Compound; System; Method; Remark; Result
unsupported 6-cation-layer (100) slab cleaved from ferroelectric o-ZrO2 (Pca21); polar axis c, 1×2 cell, bare, doped with 1 Ti for Zr per 51 Å² cell, dopants in the middle layers; r2SCAN on r2SCAN+rVV10 geometries; "not checked against measurements; includes the doped film's leaving its phase"; "dissolution energy of rutile TiO2 with displaced host cations forming monoclinic ZrO2 -0.301 eV per Ti; magnitude of the change in the vacuum-level step ΔE_vac due to doping 0.06 eV"
freestanding HfO2 membrane with (-111) faces and 6 cation layers, derived from the monoclinic P21/c polymorph; bare, doped with 1 Ti for Hf per 44 Å² cell, dopants in the outermost cation layer; LDA on r2SCAN+rVV10 geometries; not checked against measurements; "dissolution energy of rutile TiO2 with displaced host cations forming monoclinic HfO2 0.097 eV per Ti; doping-induced shift of the dopant-side vacuum level relative to the far-side vacuum level 0.14 eV"